At the HSE06 hybrid DFT level, an N dangling bond (backed by two Si) with added H near the interface of SiO2 on Si3N4 (d_int = 0.4 Å (in a-Si3N4, from interface #1)) (remark: one site in one model; shallow levels aren't counted; a lower structure may be missing) shows a charge state stable throughout the band gap of amorphous Si3N4 of 0.00 e.